Calculations on SrCaSnPbTe4 (space group P2/m) (+1% uniaxial strain along [010]) with GLLB-SC yield a hole effective mass (harmonic mean over directions) of 0.371 m₀.

With BEEF-vdW, we obtain for Lu2NO (space group R-3m) (keeping the Sc2NO lattice) a density of states N(E) averaged over approximately EF ± 0.2 eV of 0.192 states/eV per atom and a Fermi-surface average of vF of 9.616 10⁵ m/s.

Calculations on Hg3Zn5S6Se2 (space group P3m1) (ε_biax = -1.6% in the (0001) plane) with Stillinger-Weber (force field) yield an average volume per atom of 22 Å³ per atom.

With PET-OMAD-S (machine-learned potential), we obtain for Pb2ZnSnTe4 (space group R3m) a ΔHf of -0.3 eV atom⁻¹.

Calculations on V2N (space group P42/mnm) with rev-vdW-DF2 yield an average volume per atom of 11 Å³ per atom.

With HISS, we obtain for GdSc2ZnN (space group P4/mmm) a wavenumber of the lowest-lying optical phonon at the Brillouin zone centre (negative if imaginary) of 89.09 cm⁻¹.

Calculations on ZrNbSi2Bi2 (space group P4mm) (uniaxial strain ε = -2.4% along [001]) with mBEEF yield an energy difference ΔE with respect to the unstrained lattice of 5.418 meV atom⁻¹ and a σ (uniaxial, tension positive) of -3.516 GPa.

Calculations on Hg4CdSe2Te3 (space group R3m) with HSE (remark: doubtful: it includes the strain energy of another functional's geometry) yield a ΔHf of -0.4 eV atom⁻¹.

Calculations on BaZn2O3 (space group Immm) with HSE yield a bulk elastic modulus of 125 GPa.

Calculations on Pd2Cu3In2 (space group C2/m) with GGA-PBEsol yield a ρ_calc of 10.13 g/cc, a ⟨dNN⟩ of 2.686 Å, a cell length a of 8.504 Å, a unit-cell parameter b of 3.904 Å, a unit cell dimension c of 6.339 Å and a conventional unit cell angle β of 99.38 deg.

With r²SCAN, we obtain for Rb2NaLaF6 (space group I4/m) a ΔHf of -3.5 eV atom⁻¹.

Calculations on TaMn2B (space group Cmcm) with PBEsol+DMFT yield a largest lasting magnetic moment of any d shell in the paramagnetic regime of 0.343 μB, a max. instantaneous d moment of 1.943 μB and an effective mass enhancement of 1.413.